Calculated properties

RbLuO2 in P63/mmc, (11-20) surface, 8.5 Å film / HSE / electron affinity: 0.81 eV
Nb2WSi2 in P4/mbm, (101) surface, 9.3 Å film / HISS+SOC (remark: doubtful: it includes the strain energy of another functional's geometry) / surface energy: 2.74 J/m²
WTa6Ti in Pm-3, no. 200, Hf dopant on a Ti site (Hf_{Ti}), 1 in 4 / GGA-PBEsol / substitution energy: 0.40 eV
V3Zn2O8 in C2/m, no. 12, neutral O monovacancy (v_{O}) (site 1 of 3), 26-atom cell / r²SCAN (remark: doubtful: the cells may be in different spin or electronic states, so their differences needn't come from the stated change) / mean outward shift of the defect site's first shell of neighbours: -0.048 Å / largest shift of a host atom: 0.339 Å
MoO2Cl2 in Cc, sheet, 2 layers / TASK / electron affinity: 5.82 eV
AgPd4Sc3 in R-3m, no. 166 / WC / density of states within about 0.4 eV of the Fermi level: 0.606 states/eV per atom
Ti2CF2 MXene, freestanding sheet, 2 layers / HSE06+D3(BJ) / theoretical band gap: 0.00 eV
Ge2Si3C3 in Pm, no. 6 / GFN1-xTB (tight binding) (remark: doubtful: it relaxed to a cell whose proportions differ from the given one's by over 8%) / density of states within about 0.4 eV of the Fermi level: 0.065 states/eV per atom
Ni2Fe2Mn(0001) slab in R-3m, no. 166, 12.0 Å film / BEEF-vdW (remark: doubtful: it includes the strain energy of another functional's geometry) / surface energy: 2.16 J/m²
Ti3Si in Cmcm, no. 63, Al dopant on a Si site (Al_{Si}), 1 in 8 / GGA-PBEsol / density of states within about 0.4 eV of the Fermi level: 1.000 states/eV per atom
ordered Ga0.5Al0.5P in P3m1, no. 156, neutral Al monovacancy (V_{Al}), 36-atom cell / PBEsol+D3 (remark: doubtful: the moment doesn't fit the electron count, so bands are partly filled on this k-mesh) / net spin moment of the cell: 1.2 μB / largest spin moment on one atom: 0.216 μB
HCoOCl in P63mc, Fe substituting for Co, 12.5% Fe / GGA-PBEsol / theoretical gap between filled and empty levels: 0.017 eV